Computed values

We ran RPBE//r2SCAN+rVV10 on the etch step (*O)3Si(CH3) + HF(g) + NH3(g) → (*O)2SiF(CH3) + *OH + NH3(g) (HF breaking the Si-O back bond, with NH3 as the proton's relay) on amorphous SiO2 slab with 4.1 Si-bound CH3 groups per nm² of surface (Si center with bond distances of 1.62, 1.64 and 1.67 Å to O and 1.85 Å to C before reaction, 1.62 Å bond cleaved, 1.45 nm² simulation cell) (remark: not checked against measurements; one patch of a glass that a learned potential made; one site of one small amorphous model) and found that its co-adsorption energy of both molecules before reaction (negative if bound) is -0.56 eV and its reaction energy (from the separated reactants to the separated products, at the best site found) is -2.00 eV.

We ran r2SCAN on HSE06 geometries on the N-H pair (N_i–H_i) in monoclinic hafnium oxide (charge -1, spin 1/2, about C1 symmetry, nucleus: N with 1 H at 1.01 Å and 3 Hf at 2.21 to 2.32 Å, part of the defect and with the most spin) (remark: this charge is never the stable one) and found that its net spin on the atom (in its Voronoi cell) is 0.546 electrons.

When the reaction Al(C2H5)3Cl* → Al(C2H5)3* + Cl* on Al/Rh-terminated RhAl(110) is calculated with harmonic transition-state theory on rev-vdW-DF2 (remark: this method missed its lab check on barriers; the barrier may be too low, as DFT didn't follow the whole path), the log10 of the forward rate constant in s⁻¹ (200 °C) is 10.0, the log10 of the forward rate constant in s⁻¹ (300 °C) is 10.6, the log10 of the forward rate constant in s⁻¹ (400 °C) is 11.0 and the log10 of the backward rate constant in s⁻¹ (300 °C, per site at unit coverages) is 5.7.

We ran HSE06-D3(BJ)//r2SCAN+rVV10 with a CCSD(T) cluster correction on the etch step (*N)3Si(NH2) + HF(g) → (*N)2SiF(NH2) + *NH (HF breaking the Si-N back bond) on amorphous Si3N4 functionalized with NH2 (4.3/nm²) and NH (4.3/nm²) (initial d(Si-N) = 1.72, 1.75, 1.77, 1.77 Å at the reacting Si, 1.77 Å bond broken, cell area 1.16 nm²) (remark: not checked against measurements; one patch of a glass that a learned potential made; one site of one small amorphous model; the surface is metastable, as it has a lower form) and found that its adsorption energy before reaction (negative if bound) is -0.83 eV.

We ran PBEsol on HSE06 geometries on Al on Ga's site next to a vacancy of Ga in InGaZnO4 (space group P2/m) (Ga and Zn ordered in rows, charge -2, spin 1/2, about Cs symmetry, nucleus: In with 6 O at 2.16 to 2.24 Å, 3.08 Å from the atom with the most spin) and found that its quadrupole coupling eQVzz/h of ¹¹⁵In is 192 MHz and its net spin on the atom (in its Voronoi cell) is -0.001 electrons.

When the formation of the AsH3⁺/HfCl4⁻ ion pair in electron collisions with free HfCl4(AsH3) molecules is calculated with PBE0-D3(BJ)//ωB97X-D3(BJ) (remark: not checked against measurements), the thermochemical threshold energy at 0 K is 8.90 eV.

We ran scalar-relativistic Hartree-Fock on a pair of neutral W and Pt atoms in vacuum (pair energy minus the sum of the isolated-atom energies, lowest state found) (remark: not checked against measurements; lacks spin-orbit coupling, which matters here) and found that its interaction energy (1.8 Å apart) is 6.596 eV, its interaction energy (2 Å apart) is 2.235 eV and its interaction energy (2.2 Å apart) is 0.546 eV.

We ran r2SCAN-D4/SMD//B3LYP-D4 with no outer waters and a literature proton hydration energy on the loss of H⁺ and H2O from [VO(OH)(H2O)4]⁺ to give [VO(OH)2(H2O)2] in water (remark: the same calculation in ωB97M-V/SMD missed its lab check; the method's mean absolute error on like measurements is 4.0 log units) and found that its pKa at 25 °C is 1.6.

We ran r2SCAN+rVV10 on layered hexagonal (held flat) GaN with Si on 6.25% of the cation sites and compensating vacancies on 2.08% of the cation sites (stress-free, one quasi-random Ga44Si3N48 cell) (remark: not checked against measurements) and found that its energy relative to the wurtzite phase is 459.8 meV per formula unit.

We ran r2SCAN-D4/SMD//B3LYP-D4 on the aqueous cleavage of the Ga-N bond of [Ga(OH)3-NH2]⁻ (a cluster model of GaN in an alkali) by F⁻ (3 extra explicit H2O, [etchant] = 1 M, incoming ligand coordinates to the metal first) (remark: this method missed its lab check; continuum solvation is poor at so high a charge; includes the metal's uptake of water; the metal may hold too few waters) and found that its Gibbs energy of the reactant complex relative to the separated reactants (25 °C) is -2.6 kJ/mol, its Gibbs energy of the first transition state relative to the separated reactants (Ga-F forms, 25 °C) is 33.3 kJ/mol, its Gibbs energy of the intermediate relative to the separated reactants (with the bond whole and a new group other than water on the metal, 25 °C) is 14.3 kJ/mol, its Gibbs energy of the second transition state relative to the separated reactants (Ga-N breaks, 25 °C) is 24.7 kJ/mol and its Gibbs energy of the product complex relative to the separated reactants (25 °C) is 1.6 kJ/mol.

When thermal TiSi2 ALD (first pulse: Ti(CH3)Cl3, second pulse: SiH4, substrate: Si-terminated TiSi2(111), Strukturbericht C54) (doses: 10 Pa for 2 s then 100 Pa for 10 s, with 5 s purges) is calculated with a mean-field microkinetic model on rev-vdW-DF2 (worse than guessing on published processes) (remark: this model missed its lab check; the model has no sink for the precursor's carbon, so any that stays limits growth; saturation is unsure, as dense layers rebuild the surface; no growth of TiSi2, with solid SiC favoured; that may be false, as this functional puts deposition too far uphill), the net Si growth per cycle (100 °C) is 0.00 atoms/nm², the net Ti growth per cycle (100 °C) is 0.00 atoms/nm², the net Si growth per cycle (200 °C) is 0.00 atoms/nm², the net Ti growth per cycle (200 °C) is 0.00 atoms/nm², the net Si growth per cycle (300 °C) is 0.00 atoms/nm² and the net Ti growth per cycle (300 °C) is 0.00 atoms/nm².

We ran rev-vdW-DF2 on the reaction SiHF3* → SiF3* + H* on Ni/Si-terminated NiSi(111) and found that its Si-H distance in the transition state (breaking bond) is 1.56 Å, its magnitude of the transition state's imaginary frequency (rigid slab) is 73 cm-1, its net Bader charge on the adsorbate in the transition state is -0.09 e and its zero-point correction to the forward barrier is -0.03 eV.